Simulation summary

Compound, Space group, Method, Remark, Energy of mixing from As2OS2 and As2OSe2 in the P1 structure [meV/atom]
As2OSeS, P1, r2SCAN+D3(BJ), doubtful: the cell and its end members may not have kept one structure, 13.02